First-principles data

Calculations on an O atom (bonded to 1 In, 1 Ga and 2 Zn; 3.94 Å from the defect) at interstitial H (charge +1; as a hydroxyl; nearest metals In at 2.4 Å, Zn at 2.4 Å, Zn at 2.5 Å, Zn at 2.6 Å and Zn at 2.7 Å) in amorphous In-Ga-Zn oxide (In:Ga:Zn = 2:1:3) with LAK on r2SCAN geometries (remark: such values missed their lab check; a learned potential made the glass) yield a quadrupole coupling C_Q of ¹⁷O of 1.12 MHz. With r2SCAN on HSE06 geometries, we obtain for F incorporated on the O sublattice complexed with W incorporated on the Hf sublattice (F$_{\mathrm{O}}$–W$_{\mathrm{Hf}}$) in ordered Hf$_{0.5}$Zr$_{0.5}$O$_2$ (Pc, No. 7) (polar orthorhombic phase, Hf and Zr in alternate (001) planes, charge +1, spin 1, on the O site with 2 Hf and 1 Zr at a mean 2.11 Å, about C1 symmetry, nucleus: F with 1 W at 2.14 Å, 1 Hf at 2.29 Å and 1 Zr at 2.31 Å, part of the defect, 2.14 Å from the atom with the most spin) a net spin on the atom (in its Voronoi cell) of 0.056 electrons. Calculations on the reaction N(surface) + 3 HF(g) → 3 F(surface) + NH3(g) on rearranged F,NH-containing a-Si$_3$N$_4$ surface after replacement of 2.6 N per nm² by 3 F per N (1.16 nm² surface cell) with rev-vdW-DF2//r2SCAN+rVV10 (remark: not checked against measurements; a rebuilt layer, which a real surface needn't reach; its edge-sharing tetrahedra may be unusually reactive; one patch of a glass that a learned potential made) yield a mean reaction energy (from 1.7 per nm² up to this coverage) of -2.66 eV. With HSE, we obtain for monoclinic P21/c Hf$_{0.5}$Zr$_{0.5}$O$_2$ co-doped with Sr (6.25%) and W (6.25%) on the cation sublattice (relaxed lattice parameters and positions (zero stress), one Hf$_{14}$Zr$_{14}$Sr$_2$W$_2$O$_{64}$ SQS, no configurational averaging) a mean static permittivity (at fixed strain) of 21.1, a lowest principal static permittivity (at fixed strain) of 16.9, a middle principal static permittivity (at fixed strain) of 21.6 and a highest principal static permittivity (at fixed strain) of 24.7. With r2SCAN on HSE06 geometries, we obtain for C incorporated on the Al sublattice complexed with La incorporated on the Al sublattice (C$_{\mathrm{Al}}$–La$_{\mathrm{Al}}$) in alpha-alumina (charge -2, spin 1/2, about C1 symmetry, nucleus: O with 3 Al at 1.77 to 1.83 Å, 2.43 Å from the atom with the most spin) (remark: in a test radical the isotropic part was over 25% off the all-electron value) an isotropic ¹⁷O hyperfine coupling a of -52.9 MHz and an axial ¹⁷O hyperfine coupling b (A∥ = a + 2b) of -10.0 MHz. With r²SCAN, we obtain for Sc incorporated on the Al sublattice (Sc$_{\mathrm{Al}}$) in YAG (YAG) (Ia-3d, No. 230) (16a site, CN = 6 (O), d$_{avg}$ = 1.92 Å) a Bader charge of the Sc atom (defect charge 0) of 2.11 e. Calculations on the reaction Cu(Me-amd)* → Cu* + Me-amd* on Al-terminated θ-CuAl2(001) precovered with 21.9 Cu per nm² (1.46 nm² cell, Me-amd: N,N'-dimethylacetamidinate) with RPBE//rev-vdW-DF2 (remark: the surface itself rearranges; the layer rearranges into a lower form than its reference; an adsorbed state may be short-lived; the layer has a lower arrangement that the search missed; the barrier may be too high, as the path starts above the reactants' lowest state; counts from the reactant's rearranged layer; the top may be too high, as its layer is in a higher form than the reactant's; the layer is metastable) yield an activation barrier from the adsorbed reactant of 1.00 eV. With HISS + one-dimensional multiphonon theory with HSE06 coupling, we obtain for Li on Zn's site next to Sn on Ga's site in InGaZnO4 (P2/m) (with its cations ordered, net spin 1 μB at charge +1 and 0 μB at charge 0) (remark: other routes probably dominate; such values missed their lab check badly, and real capture can be far faster) a direct multiphonon capture cross-section at 300 K (electron capture at charge +1) of 6.6e-24 cm². With optB88-vdW on rev-vdW-DF2 geometries, we obtain for an ordered monolayer of the thiol C11H25NS (R-SH → RS* + ½ H2, R = 11-aminoundecyl) on bare Co(0001) (remark: this kind of calculation missed its lab check) a packing density with the lowest energy per molecule (out of 3.81, 4.76 and 5.44) of 4.76 molecules/nm². Calculations on Si on As's site next to Si on As's site in zinc-blende GaAs (F-43m) (in its lowest form at each charge) with HSE (remark: the pair may not be bound) yield a transition level above the valence band top at a hydrostatic volume change of -1.5% (-1/-2) of 0.351 eV, a transition level above the valence band top at a hydrostatic volume change of +1.5% (-1/-2) of 0.335 eV, a transition level above the valence band top at -2% biaxial strain in the (001) plane in the most favourable orientation (-1/-2) of 0.356 eV, a transition level above the valence band top at +2% biaxial strain in the (001) plane in the most favourable orientation (-1/-2) of 0.239 eV, a transition level above the valence band top at -1% strain under uniaxial stress along [110] in the most favourable orientation (-1/-2) of 0.342 eV and a transition level above the valence band top at +1% strain under uniaxial stress along [110] in the most favourable orientation (-1/-2) of 0.322 eV. With r²SCAN, we obtain for an O atom (bonded to 3 In and 1 Zn; 3.60 Å from the defect) at interstitial H (charge -1; as H on metal; nearest metals Zn at 1.7 Å, In at 1.9 Å, Zn at 2.8 Å, Zn at 3.0 Å and Zn at 3.4 Å) in non-crystalline In-Zn oxide of metal composition In:Zn = 2:1 (remark: such values missed their lab check; a learned potential made the glass; usually not the lowest form at this charge; includes a lasting rearrangement of the glass) a quadrupole coupling C_Q of ¹⁷O of 3.01 MHz and a field-gradient asymmetry η of 0.79. Calculations on a surface O atom (bonded to 3 La, and to Hf of the adsorbate; 0.2 Å above the adsorbate-free surface's top heavy atom) beside intact adsorbed Hf(NMe2)4 on clean (0001) surface of hexagonal La$_2$O$_3$ (0.83 nm⁻² coverage) with r2SCAN ΔSCF on r2SCAN+rVV10 geometries (remark: its lab check passed, but had no case like this; the substrate's O line converged slowly; a little less sure, as it converged slowly) yield a core-level O 1s binding-energy shift (relative to the substrate's own line) of 0.67 eV and a final-state (screening) part of the O 1s shift (relative to the substrate's own line) of 0.16 eV. With r²SCAN, we obtain for a Ga atom (bonded to 4 O; 3.69 Å from the defect) at interstitial H (charge -1; as H on metal; nearest metals Zn at 1.8 Å, In at 2.0 Å, Zn at 2.0 Å, Ga at 3.1 Å and Zn at 3.6 Å) in a-In–Ga–Zn–O with cation ratio In:Ga:Zn = 1:3:2 (remark: not checked against measurements; a learned potential made the glass; usually not the lowest form at this charge; includes a lasting rearrangement of the glass; without the cell's charged background, about 0.2 eV higher per unit of positive charge; with the core hole its sign may differ) an initial-state Ga 1s binding-energy shift (relative to its element's mean in the defect-free film) of 0.09 eV and an initial-state Ga 1s binding-energy shift (relative to the same atom without the defect) of 0.19 eV. With DD-PBE0 on HSE06 geometries, we obtain for C incorporated on the B sublattice complexed with a B vacancy defect (C$_{\mathrm{B}}$–v$_{\mathrm{B}}$) in c-boron nitride (charge +1, spin 3/2, about Cs symmetry, nucleus: N with 3 B at 1.52 to 1.53 Å, 2.81 Å from the atom with the most spin, mean of 2 alike) an isotropic ¹⁴N hyperfine coupling a of 16.2 MHz, an axial ¹⁴N hyperfine coupling b (A∥ = a + 2b) of 11.5 MHz, a quadrupole coupling eQVzz/h of ¹⁴N of 2.58 MHz and a net spin on the atom (in its Voronoi cell) of 0.653 electrons. Calculations on the cleavage of the B–O bond in the borosilicate glass model cluster B(OH)$_2$-OSi(OH)$_3$ by aqueous H$_3$PO$_4$ (microsolvated by 4 extra waters, 1 mol/L etchant, associative route) with ωB97M-V/SMD//B3LYP-D4 (remark: this method missed its lab check) yield an electronic energy of the reactant complex relative to the separated reactants of -53.2 kJ/mol, an electronic energy of the first transition state relative to the separated reactants (B-O forms) of -38.2 kJ/mol, an electronic energy of the first intermediate relative to the separated reactants (adduct) of -46.4 kJ/mol, an electronic energy of the second transition state relative to the separated reactants (H transfer) of -19.5 kJ/mol, an electronic energy of the second intermediate relative to the separated reactants (adduct) of -27.3 kJ/mol and an electronic energy of the third transition state relative to the separated reactants (B-O breaks) of -19.5 kJ/mol. With r2SCAN+rVV10, we obtain for perovskite-type KTaO$_3$ in which niobium replaces 6 of the tantalum atoms in 8 formula units (one fully relaxed SQS supercell, Cm symmetry, a$_{pc}$ ≤ b$_{pc}$ ≤ c$_{pc}$) (remark: this method missed its lab check; the cell is polar, so this may be a frozen ferroelectric's response; one mode may be slightly unstable; the soft mode is very sensitive to the pseudopotentials) a soft-mode frequency along a of 160 cm-1, a soft-mode frequency along b of 160 cm-1, a soft-mode frequency along c of 75 cm-1, a soft-mode share of the ionic permittivity along a of 0.32, a soft-mode share of the ionic permittivity along b of 0.32 and a soft-mode share of the ionic permittivity along c of 0.20. Calculations on CoSi$_2$(111) (Si/Co/Si trilayer termination) + 16.4 S/nm² (adsorbed on the bare surface) (1.10 nm² surface cell) with r2SCAN+rVV10 (remark: a rebuilt layer, which a real surface needn't reach; from a provisional projection) yield a mean ICOHP of the intact back bonds to Si before the modification (surface Co bonded to 1 S of the added atoms) of -1.99 eV and a mean ICOHP of the intact back bonds to Si after the modification (surface Co bonded to 1 S of the added atoms) of -2.01 eV. Calculations on wurtzite AlN with 6.25% Mg on the cation sublattice compensated by V_N on 2.08% of N sites (zero stress, one Al$_{45}$Mg$_3$N$_{47}$ SQS supercell, coherent switching path through the planar layered-hexagonal structure) with r²SCAN (remark: the same calculation in r2SCAN+rVV10 missed its lab check; real films switch at far lower fields) yield an intrinsic coercive field from the path's steepest slope (forward) of 27.7 MV/cm and an intrinsic coercive field from the path's steepest slope (backward) of 27.6 MV/cm. Calculations on Ga incorporated on the Si sublattice complexed with Mg incorporated on the Si sublattice (Ga$_{\mathrm{Si}}$–Mg$_{\mathrm{Si}}$) in 4H-silicon carbide (4H polytype, charge -1, Cs symmetry, local vibrational mode: the 2nd highest of 3, mostly of atoms other than the defect's Mg, in a phonon gap) with RPBE at r2SCAN's lattice (remark: its lab check passed, but had no case like this; the ground state's spin is unsure) yield a harmonic wavenumber of 674 cm-1. Calculations on the dissociation of adsorbed Si$_3$H$_8$ to adsorbed SiH$_3$SiHSiH$_3$ and H on Sc/Si-terminated ScSi(010) (unit cell with c < a < b) with r2SCAN+rVV10//rev-vdW-DF2 (remark: not checked against measurements) yield a reaction energy (each species adsorbed separately) of -0.12 eV. Calculations on the aqueous cleavage of the Si-Si bond of SiH(OSiH3)(SiH3)-SiH3 (a cluster model of silicon's native oxide) by F⁻ with NH4⁺ (3 more explicit waters, c(etchant) = 1 mol/L, etchant preassembled, direct reaction with no adduct, alternative to the lowest route found) with r2SCAN-D4/SMD//B3LYP-D4 (remark: this method missed its lab check) yield a Gibbs energy barrier at 25 °C (largest rise from the reactants or any minimum reached first) of 76.2 kJ/mol. Calculations on F-covered Si(111) at 3.9 F atoms/nm², starting from the clean (2×2) reconstruction with adatoms and rest atoms (1.53 nm² surface cell) with RPBE//r2SCAN+rVV10 (remark: r2SCAN+rVV10 missed its lab check on level shifts) yield a shift of the vacuum level from the unmodified surface (against the potential deep in the slab) of 0.66 eV. Calculations on interstitial N in ZrO2 (P42/nmc) with r²SCAN (remark: this charge state isn't settled) yield a distance from the N atom to its nearest neighbour, O (charge +5) of 1.38 Å. Calculations on a Ga atom (bonded to 4 O; 3.81 Å from the defect) at an O vacancy holding one H (charge +1; as H on metal; the missing O was bonded to 2 Ga and 1 Zn; nearest metals Ga at 1.7 Å, Zn at 1.8 Å, Ga at 3.0 Å, Zn at 3.3 Å and Ga at 3.5 Å) in non-crystalline Ga-Zn oxide of metal composition Ga:Zn = 2:1 with r²SCAN (remark: such values missed their lab check; a learned potential made the glass) yield a quadrupole coupling C_Q of ⁷¹Ga of -17.2 MHz and a field-gradient asymmetry η of 0.24.